Q: What does transition-state theory on r²SCAN+rVV10 give for the reaction O-H* + MnCp2 → O-Mn(C5H5)* + CpH (first ligand exchange) on hydroxylated α-cristobalite SiO2(101) with 4.9 single silanols per nm² (1.63 nm² cell) (remark: this method missed its lab check on barriers; a spin crossing wasn't calculated)?
A: The log10(k/s⁻¹) from the adsorbed state at 100 °C is 7.2, the log10(k/s⁻¹) from the adsorbed state at 200 °C is 8.6, the log10(k/s⁻¹) from the adsorbed state at 300 °C is 9.5 and the log10(k/s⁻¹) from the adsorbed state at 400 °C is 10.1.